Calculated properties

According to r2SCAN with a full core hole, the mean spectrum of 8 random O atoms in low-density a-InGaZnO₄ model with ρ = 4.75 g·cm⁻³ (no defects, quench #5, broadening = 1 eV, energy calibrated to expt. ZnO peak) (remark: not checked against measurements; a learned potential made the glass) has an O K-edge peak absorption cross section (single peak) of 1.08 Mb.